DFT results

When Lu-substituted Al₀.₈₃Sc₀.₁₇N in the rocksalt structure (Lu cation-site fraction 12.5%) (stress-free, one quasi-random Al34Sc8Lu6N48 cell) is calculated with r2SCAN+rVV10 (remark: this method missed its lab check), the energy relative to the wurtzite phase is 194.5 meV per formula unit.
When lanthanum-doped zinc blende Al₀.₈₃Sc₀.₁₇N, 16.7 at.% on the cation sublattice (stress-free, one quasi-random Al32Sc8La8N48 cell) is calculated with PBEsol (remark: not checked against measurements), the energy relative to the wurtzite phase is 67.7 meV per formula unit.
When layered hexagonal AlN alloyed with Mg and Hf (12.5% and 12.5% of the cation sublattice, respectively), flat layers imposed (stress-free, one quasi-random Al36Mg6Hf6N48 cell) is calculated with r2SCAN (remark: not checked against measurements), the energy relative to the wurtzite phase is 120.8 meV per formula unit.
We ran PBEsol on gadolinium-doped zinc blende Al₀.₆₇Sc₀.₃₃N, 12.5 at.% on the cation sublattice (stress-free, one quasi-random Al26Sc16Gd6N48 cell) (remark: not checked against measurements) and found that its energy relative to the wurtzite phase is 135.9 meV per formula unit.
When cubic rocksalt (B1) GaN with calcium and tantalum substituting 25% and 12.5% of the cations, respectively (stress-free, one quasi-random Ga30Ca12Ta6N48 cell) is calculated with HSE06 on r2SCAN+rVV10 geometries (remark: the same calculation in r2SCAN+rVV10 missed its lab check), the energy relative to the wurtzite phase is 315.2 meV per formula unit.
We ran LDA on rock salt Al0.67Sc0.33N with compensating vacancies on 2.08% of the cation sites and compensating vacancies on 2.08% of the N sites (stress-free, one quasi-random Al31Sc16N47 cell) (remark: the same calculation in r2SCAN+rVV10 missed its lab check) and found that its energy relative to the wurtzite phase is -30.0 meV per formula unit.
We ran r2SCAN on ytterbium-doped zinc blende GaN, 33.3 at.% on the cation sublattice (stress-free, one quasi-random Ga32Yb16N48 cell) (remark: not checked against measurements) and found that its energy relative to the wurtzite phase is 67.0 meV per formula unit.
We ran HSE06 on r2SCAN+rVV10 geometries on lanthanum-doped zinc blende AlN, 16.7 at.% on the cation sublattice (stress-free, one quasi-random Al40La8N48 cell) (remark: not checked against measurements) and found that its energy relative to the wurtzite phase is -55.1 meV per formula unit.
When h-BN-like bulk AlN (layers kept flat) with 33.3 cat.% Sc filling consecutive basal planes one at a time (stress-free, Al32Sc16N48 cell) is calculated with HSE06 on r2SCAN+rVV10 geometries (remark: not checked against measurements), the energy relative to the wurtzite phase is 65.3 meV per formula unit.
We ran r2SCAN+rVV10 on layered hexagonal GaN alloyed with Zn and Mo (6.25% and 2.08% of the cation sublattice, respectively), flat layers imposed (stress-free, one quasi-random Ga44Zn3MoN48 cell) (remark: not checked against measurements) and found that its energy relative to the wurtzite phase is 428.4 meV per formula unit.
We ran LDA on layered hexagonal (held flat) GaN with Sc on 58.3% of the cation sites (stress-free, one quasi-random Sc28Ga20N48 cell) (remark: not checked against measurements) and found that its energy relative to the wurtzite phase is 17.4 meV per formula unit.
When layered hexagonal (held flat) GaN with Ca on 16.7% of the cation sites and Ge on 16.7% of the cation sites (stress-free, one quasi-random Ga32Ca8Ge8N48 cell) is calculated with HSE06 on r2SCAN+rVV10 geometries (remark: not checked against measurements), the energy relative to the wurtzite phase is 405.5 meV per formula unit.
When layered hexagonal ZnO alloyed with Li and Ga (8.33% and 8.33% of the cation sublattice, respectively), flat layers imposed (stress-free, one quasi-random Zn40Li4Ga4O48 cell) is calculated with r2SCAN+rVV10 (remark: not checked against measurements), the energy relative to the wurtzite phase is 70.8 meV per formula unit.
When rock salt AlN with La on 4.17% of the cation sites (stress-free, one quasi-random Al46La2N48 cell) is calculated with r2SCAN (remark: the same calculation in r2SCAN+rVV10 missed its lab check), the energy relative to the wurtzite phase is 469.9 meV per formula unit.
We ran HSE06 on r2SCAN+rVV10 geometries on AlN, layered hexagonal, buckling suppressed by constraint, La dopant on 16.7% of cation sites (stress-free, one quasi-random Al40La8N48 cell) (remark: not checked against measurements) and found that its energy relative to the wurtzite phase is 324.2 meV per formula unit.
We ran r2SCAN on rock salt Al0.75Sc0.25N with La on 2.08% of the cation sites (stress-free, one quasi-random Al35Sc12LaN48 cell) (remark: the same calculation in r2SCAN+rVV10 missed its lab check) and found that its energy relative to the wurtzite phase is 261.9 meV per formula unit.
We ran HSE06 on r2SCAN+rVV10 geometries on germanium-doped zinc blende Al₀.₇₅Sc₀.₂₅N, 18.8% of cation sites, with vacancy compensation on 6.25% of cation sites (stress-free, one quasi-random Al24Sc12Ge9N48 cell) (remark: not checked against measurements) and found that its energy relative to the wurtzite phase is 72.6 meV per formula unit.
When layered hexagonal (held flat) GaN with B on 8.33% of the cation sites (stress-free, one quasi-random Ga44B4N48 cell) is calculated with r2SCAN (remark: not checked against measurements), the energy relative to the wurtzite phase is 432.8 meV per formula unit.
We ran r2SCAN on Zn-doped rocksalt Al₀.₆₇Sc₀.₃₃N with 6.25% cation substitution and charge-compensating vacancies on 2.08% of the nitrogen sites (stress-free, one quasi-random Al29Sc16Zn3N47 cell) (remark: the same calculation in r2SCAN+rVV10 missed its lab check) and found that its energy relative to the wurtzite phase is 143.6 meV per formula unit.
When Ga₀.₇₅Sc₀.₂₅N, layered hexagonal, buckling suppressed by constraint, Lu dopant on 2.08% of cation sites (stress-free, one quasi-random Ga35Sc12LuN48 cell) is calculated with PBEsol (remark: not checked against measurements), the energy relative to the wurtzite phase is 236.2 meV per formula unit.
We ran PBEsol on lutetium-doped zinc blende Ga₀.₇₅Sc₀.₂₅N, 4.17 at.% on the cation sublattice (stress-free, one quasi-random Ga34Sc12Lu2N48 cell) (remark: not checked against measurements) and found that its energy relative to the wurtzite phase is 55.8 meV per formula unit.
When Sc-substituted GaN in the rocksalt structure (Sc cation-site fraction 33.3%) (stress-free, one quasi-random Ga32Sc16N48 cell) is calculated with r2SCAN+rVV10 (remark: this method missed its lab check), the energy relative to the wurtzite phase is 323.9 meV per formula unit.
When Zn-doped Al₀.₆₇Sc₀.₃₃N in the planar-constrained layered hexagonal phase (12.5% cation substitution, compensating vacancies at 4.17% of N sites) (stress-free, one quasi-random Al26Sc16Zn6N46 cell) is calculated with r2SCAN (remark: not checked against measurements), the energy relative to the wurtzite phase is 52.2 meV per formula unit.
When cubic rocksalt (B1) Zn₀.₆₇Mg₀.₃₃O doped with gallium on 12.5% of the cation sites, charge-balanced by vacancies on 6.25% of the cation sites (stress-free, one quasi-random Zn23Mg16Ga6O48 cell) is calculated with r2SCAN+rVV10 (remark: this method missed its lab check), the energy relative to the wurtzite phase is -53.7 meV per formula unit.
We ran HSE06 on r2SCAN+rVV10 geometries on GaN, layered hexagonal, buckling suppressed by constraint, Er dopant on 33.3% of cation sites (stress-free, one quasi-random Ga32Er16N48 cell) (remark: not checked against measurements) and found that its energy relative to the wurtzite phase is 257.4 meV per formula unit.
We ran r2SCAN+rVV10 on cubic rocksalt (B1) GaN with calcium and titanium substituting 25% and 25% of the cations, respectively (stress-free, one quasi-random Ga24Ca12Ti12N48 cell) (remark: this method missed its lab check) and found that its energy relative to the wurtzite phase is 240.4 meV per formula unit.
When scandium-doped zinc blende AlN, 41.7 at.% on the cation sublattice (stress-free, one quasi-random Al28Sc20N48 cell) is calculated with r2SCAN (remark: not checked against measurements), the energy relative to the wurtzite phase is 51.6 meV per formula unit.
When Mg-substituted ZnO in the rocksalt structure (Mg cation-site fraction 75%) (stress-free, one quasi-random Mg36Zn12O48 cell) is calculated with LDA (remark: the same calculation in r2SCAN+rVV10 missed its lab check), the energy relative to the wurtzite phase is -158.2 meV per formula unit.
When rock salt Ga0.75Sc0.25N with compensating vacancies on 2.08% of the cation sites and compensating vacancies on 2.08% of the N sites (stress-free, one quasi-random Ga35Sc12N47 cell) is calculated with r2SCAN+rVV10 (remark: this method missed its lab check), the energy relative to the wurtzite phase is 386.5 meV per formula unit.
When lutetium-doped zinc blende Al₀.₈₃Sc₀.₁₇N, 8.33 at.% on the cation sublattice (stress-free, one quasi-random Al36Sc8Lu4N48 cell) is calculated with r2SCAN (remark: not checked against measurements), the energy relative to the wurtzite phase is 90.6 meV per formula unit.
We ran PBEsol on lutetium-doped zinc blende Al₀.₆₇Sc₀.₃₃N, 16.7 at.% on the cation sublattice (stress-free, one quasi-random Al24Sc16Lu8N48 cell) (remark: not checked against measurements) and found that its energy relative to the wurtzite phase is 146.5 meV per formula unit.
When layered hexagonal (held flat) GaN with Sc on 41.7% of the cation sites, with the dopants filling whole columns along c (stress-free, Ga28Sc20N48 cell) is calculated with LDA (remark: not checked against measurements), the energy relative to the wurtzite phase is 124.1 meV per formula unit.